DFT results

Li2AgF6 (P42/mnm, tetragonal), (100) slab, 4.7 Å thick film | DFT (PBE) (remark: doubtful: it includes the strain energy of another functional's geometry) | surface energy: 0.38 J/m²
Al2Cu (Cmcm), (010) surface, 17.5 Å film | PBE+D3 (remark: doubtful: it includes the strain energy of another functional's geometry) | surface energy: 1.54 J/m²
In2SeS (Pmn21, orthorhombic), (100) slab, 8.1 Å thick film | DFT (LDA) (remark: doubtful: it includes the strain energy of another functional's geometry) | surface energy: 0.40 J/m²
AlSb, (110) slab, 11.0 Å thick film | MACE-MPA-0 (machine-learned potential) | surface energy: 0.54 J/m²
CdZn4SSe4 (Imm2, orthorhombic), (100) slab, 8.2 Å thick film | PET-OMAD-S+D3(BJ) (machine-learned potential) | surface energy: 0.65 J/m²
TiO2-II (Pbcn), (100) surface, 6.9 Å film | DFT (LDA) | surface energy: 1.66 J/m² [lab value: TiO2 (rutile, P42/mnm): mean surface energy 2.2 J/m² (anhydrous surface)]
B2 MnPd (Pm-3m, cubic), (110) slab, 17.4 Å thick film | LDA (VWN) (remark: not the ground state; doubtful: it includes the strain energy of another functional's geometry) | surface energy: 1.72 J/m²
TiSnS4 (Imma, orthorhombic), (110) slab, 5.1 Å thick film | MACE-MPA-0 (machine-learned potential) | surface energy: 0.29 J/m²